DFT results

* Rb2LiLuF6 (Fm-3m): r²SCAN mean Bader charge (Rb) 0.90 e, mean Bader charge (Li) 0.93 e, mean Bader charge (Lu) 2.31 e, mean Bader charge (F) -0.84 e
* SrCa2MnBr8 (strontium calcium manganese bromide) (P2/m): r2SCAN+U+rVV10 shifted to the HSE06 gap refractive index at long wavelengths 1.80, electronic permittivity 3.25, refractive index at 589 nm 1.84, birefringence at long wavelengths 0.020, birefringence at 589 nm 0.021, Abbe number 33
* CrSb(SeO3)4 (P21/c): HSE06 sizes of the largest moments within atomic spheres (Cr) 2.45 μB
* RuOF2 (Immm): r2SCAN+rVV10 mean Bader basin volume (Ru) 11.1 Å³, mean Bader basin volume (O) 12.2 Å³, mean Bader basin volume (F) 12.2 Å³
* intermetallic CaPdZn3 (Cmcm): r²SCAN volume 18.6 Å³/atom
* Cu8Au2Si (copper gold silicide) (C2/m): r²SCAN states at the Fermi level 0.31 per eV per atom
* Zr4AuC2S (P-6m2): r²SCAN site moments (Au) 0.07 μB
* intermetallic NiRu4Ir5 (P4/mmm): r²SCAN mean spins with what they induce (Ni) 0.44 μB
* intermetallic Sc4CoZn3 (P4/mmm): r2SCAN + spin-orbit coupling orbital moments (spins along c, Co) 0.044 μB, orbital moments (spins along a, Co) 0.047 μB
* HfPd9In2 (P4/mmm): r²SCAN electrons per atom (filled shells, Hf 5d) 2.7, band centre from the Fermi level (filled shells, Hf 5d) -3.05 eV, electrons per atom (filled shells, Pd 4d) 9.3, band centre from the Fermi level (filled shells, Pd 4d) -2.63 eV, electrons per atom (filled shells, In 5s) 1.2, band centre from the Fermi level (filled shells, In 5s) -5.72 eV
* EuNi2As2 (europium nickel arsenide) (I4/mmm): r²SCAN electrons per atom (filled shells, Eu 5d) 1.9, electrons per atom (filled shells, Eu 4f) 6.8, band centre from the Fermi level (filled shells, Eu 4f) -0.40 eV, electrons per atom (filled shells, Ni 3d) 8.9, band centre from the Fermi level (filled shells, Ni 3d) -2.03 eV, electrons per atom (filled shells, As 4s) 1.5
* intermetallic RhPt6Cu (P4/mmm): r²SCAN electrons per atom (filled shells, Rh 4d) 8.2, band centre from the Fermi level (filled shells, Rh 4d) -2.81 eV, electrons per atom (filled shells, Pt 5d) 8.9, band centre from the Fermi level (filled shells, Pt 5d) -3.53 eV, electrons per atom (filled shells, Cu 3d) 9.7, band centre from the Fermi level (filled shells, Cu 3d) -2.25 eV
* Ba4Bi2O (barium bismuth oxide) (I4mm): r2SCAN + spin-orbit coupling valence spin splitting 0.00 meV, conduction spin splitting 0.00 meV
* Y2HfP3 (yttrium hafnium phosphide) (I4/mmm): r²SCAN states at the Fermi level per eV per atom of its element (Y 4d) 0.27, states at the Fermi level per eV per atom of its element (Hf 5d) 0.52, states at the Fermi level per eV per atom of its element (P 3p) 0.089
* K2Pt(CN)4Cl2 (P21/c): r²SCAN calculated band gap 2.85 eV
* Pd5As (palladium arsenide) (C2/m): r²SCAN mean Bader charge (Pd) -0.06 e, mean Bader charge (As) 0.28 e